## intermetallic OsAl [No. 221], vacancy-mediated migration of Zn, substitutional on the Os site, paired with V_Os
optB86b-vdW on r2SCAN geometries results
remark: not checked against measurements
solute–vacancy binding energy (positive = attractive): 0.26 eV